DFT-PBEsol run on RhFe3N (No. 221) finished: cell volume per atom = 10.8 Å3/atom